When a regular Si-O bond near the interface of SiO2 on GaN(1-100) (1.3 Å into the amorphous SiO2 from interface 1, total charge 0, reaction: Si-O + H2O → Si-OH + H-O) is calculated with r2SCAN+rVV10 (remark: one path at one site in one model; the bonds that change differ from those named; may include a change elsewhere in the stack; not checked against measurements), the forward activation energy is 2.14 eV, the back-reaction barrier, E$_{b}$,rev is 2.47 eV and the ΔE = E$_{final}$ − E$_{initial}$ is -0.33 eV.
We ran HSE06-D3(BJ)//r2SCAN+rVV10 on the etch step (*C)2(*CH)CH + NF2(g) → (*C)2(*CH)C• + NHF2(g) (NF2• taking H) on C(100)-(2×1) diamond surface bearing two H per surface dimer, one on each atom (computational cell spanning 1.01 nm² in the surface plane) (remark: this method missed its lab check on barriers; semilocal DFT tends to lower or remove radicals' barriers; the product is barely a minimum) and found that its reverse activation energy relative to the adsorbed products is 0.03 eV.
We ran r2SCAN+rVV10 on FE Hf$_{0.5}$Zr$_{0.5}$O$_{2}$(111) (Pca2_1) between (111)-oriented platinum plates with no voltage across them (6 cation planes thick, ordered alloy, fcc Pt strained to fit the film, abrupt single-domain model, polarization counted from cubic fluorite, polarized from bottom to top, with one O vacancy just above cation plane 4 from the bottom (by its place in the cubic fluorite), on a site that is fourfold in the bulk, one per 45 Å², neutral cell) (remark: not checked against measurements; an electrode reconstructed; includes a change in the film far from the defect) and found that its uncorrected vacancy formation energy referenced to O$_{2}$ at 0 K is 6.13 eV.
We ran PBE0-D3(BJ) on r2SCAN+rVV10 geometries on the reaction Si-Si + NH3 → Si-NH2 + H-Si of one molecule with one Si-Si bond in glassy SiO_x at x = 1.75 (Si$_{40}$O$_{70}$ structural model) (min. found across such bonds) (remark: barely checked against measurements; the glass is a bond-switching model; probably about 0.2 eV too low, to judge by coupled cluster on molecules) and found that its barrier height ΔE‡ relative to the infinitely separated molecule and glass is 1.41 eV.
We ran r²SCAN on a Zn atom (bonded to 4 O; 2.54 Å from the defect) at interstitial H (charge +1; as a hydroxyl; nearest metals Ga at 2.5 Å, Zn at 2.5 Å, Zn at 2.8 Å, Ga at 3.0 Å and Zn at 3.3 Å) in non-crystalline Ga-Zn oxide of metal composition Ga:Zn = 1:2 (remark: not checked against measurements; a learned potential made the glass; includes a lasting rearrangement of the glass; without the cell's charged background, about 0.2 eV higher per unit of positive charge; with the core hole its sign may differ) and found that its Zn 1s BE shift (initial state only) vs. mean Zn BE of the defect-free film is -0.05 eV and its Zn 1s binding energy shift in the initial-state approximation, relative to the same atom without the defect is -0.18 eV.
When a Ga atom (bonded to 5 O; 3.54 Å from the defect) at an O vacancy holding one H (charge +1; as H on metal; the missing O was bonded to 3 Ga; nearest metals Ga at 1.6 Å, Ga at 2.0 Å, Ga at 3.0 Å, Ga at 3.1 Å and Zn at 3.3 Å) in non-crystalline Ga-Zn oxide of metal composition Ga:Zn = 5:1 is calculated with HSE06 on r2SCAN geometries (remark: such values missed their lab check; a learned potential made the glass; includes a lasting rearrangement of the glass), the ⁷¹Ga quadrupolar coupling constant C_Q is 26.6 MHz.
When inward diffusion of oxygen at the Si-terminated (10$\bar{1}$1) face of hexagonal MoSi$_{2}$ (1.4 × 10¹⁴ O atoms/cm², migration from the most favorable site no deeper than 2.15 Å to the most favorable one 2.15–4.3 Å deep) is calculated with BEEF-vdW on rescaled rev-vdW-DF2 geometries (remark: not checked against measurements; a host atom moved far off its site; not the effective barrier, as the route passes a lower minimum that would trap the atom), the saddle-point energy relative to the initial site, ZPE not included is 1.32 eV.
When Al(CH$_{3}$)$_{2}$ on Al/Sc-terminated Al$_{3}$Sc(111) with 8.6 preadsorbed Cl atoms/nm² (1.16 nm² of surface per periodic cell) is calculated with r2SCAN+rVV10//rev-vdW-DF2 (remark: the same calculation in rev-vdW-DF2 missed its lab check on clean surfaces; the layer rearranges into a higher form than its reference, and a lower one may exist; it binds differently on the clean surface), the change in adsorption energy relative to the clean surface (positive = weaker binding) is 0.27 eV.
We ran r2SCAN ΔSCF on r2SCAN+rVV10 geometries on a C atom (in a molecule with no bond to the surface; bonded to 2 C; one of 2 alike) of intact adsorbed 3-hexyne on amorphous HfO$_{2}$ with a surface OH density of 6.7 nm⁻² (θ = 0.84 nm⁻²) (remark: not checked against measurements; one small patch, and a learned potential made the glass) and found that its core-level C 1s binding-energy shift (relative to C bonded to 2 C in gaseous hexyne) is -0.68 eV, its initial-state part of the C 1s shift (relative to C bonded to 2 C in gaseous hexyne) is 0.59 eV and its final-state (screening) part of the C 1s shift (relative to C bonded to 2 C in gaseous hexyne) is -1.27 eV.
We ran RPBE//r2SCAN+rVV10 on the etch step *Sn + *OH + HCl(g) + H2O(g) → *Sn-Cl + H2O(g) + H2O(g) (HCl turning OH into H2O, with H2O as the proton's relay) on hydroxylated rutile SnO2(110), with 4.7 terminal OH and 4.7 bridging OH per nm² (computational cell spanning 1.29 nm² in the surface plane) (remark: not checked against measurements; a barrierless path may exist; may be too low, as electrons may enter the slab's coarsely sampled conduction band; sensitive to the slab's thickness) and found that its reaction barrier measured from the adsorbed initial state is 0.88 eV.
When a recoiling Al atom in AlSb in F$\bar{4}$3m (4-fold coordinated by Sb, 144 atoms in the cell, 0 K, knock-on direction ≈3° from [111] and 3° from an outward bond vector, Sb atom 2.7 Å ahead and 0.1 Å off that line, one run with recoil energy 13.1 eV) is calculated with HSE06 on r2SCAN geometries (remark: not checked against measurements), the excess potential energy ΔE$_{pot}$ over the pristine lattice at the trajectory's highest-energy snapshot is 11.22 eV.
We ran RPBE//rev-vdW-DF2 on HCOOH* → HCOO* + H* on acac-precovered Mo(110) (2.3 acac/nm²) (1.75 nm² cell, acac: acetylacetonate) (remark: the layer has a lower arrangement that the search missed; the reactant is unbound in this method, so this means little) and found that its E$_{TS}$ − E$_{IS}$, with the adsorbed reactant as initial state is 0.47 eV.
When a Mn$_{\mathrm{Hf}}$ center in HfZrO$_{4}$ in Pc (polar orthorhombic phase, Hf and Zr in alternate (001) planes, charge 0, spin 3/2, about C1 symmetry, nucleus: O with 1 Mn at 2.00 Å, 1 Hf at 2.13 Å and 2 Zr at 2.13 to 2.31 Å, 2.0 Å from the atom with the most spin) is calculated with r2SCAN on HSE06 geometries (remark: in a test radical the isotropic part was over 25% off the all-electron value), the isotropic hyperfine parameter a for ¹⁷O is 0.08 MHz and the ¹⁷O dipolar hyperfine coupling T (A∥ = a$_{iso}$ + 2T) is 1.91 MHz.
We ran r²SCAN on a nearest-neighbor Nb$_{\mathrm{Ti}}$–Mg$_{\mathrm{Ti}}$ pair in antiferrodistortive SrTiO$_{3}$ (q = -1) and found that its q$_{Bader}$(Ti) averaged over 2 atoms 4.3 Å from the defect center is 2.27 e, its q$_{Bader}$(Sr) averaged over 3 atoms 4.7 Å from the defect center is 1.62 e and its Bader charge of one Ti atom 5.8 Å from the defect center is 2.28 e.
When a twin boundary on the (41$\bar{5}$1) plane of WC-type TaN is calculated with PBEsol + Landauer transport (remark: the same calculation in r2SCAN missed its lab check on pure metals' clean boundaries; a lower structure may exist; sensitive to the cell, as the crystal has few channels), the resistance-area product is 79.5 fΩ m², the mean reflection coefficient for electrons is 78.1 % and the Landauer–Büttiker conductance per unit area is 0.009829 ×10¹⁵ S/m².
When the etch step *AsH2 + *AsH → *As + AsH3(g) (AsH3 forming from AsH2 and a neighbouring AsH; once the site has reacted with 3 HBr) on bare InAs(110) surface (simulation cell with a 1.57 nm² cross-section parallel to the surface) is calculated with HSE06-D3(BJ)//r2SCAN+rVV10 (remark: not checked against measurements; other bonds change too; the initial surface may have a lower form), the ΔE$_{rxn}$ (separated products, best site found) is 0.68 eV.